DFT results

| formula | symmetry | method | theoretical band gap [eV] |
|---|---|---|---|
| VNaTe2 | P-3m1 | GGA-PBE | 0.00 |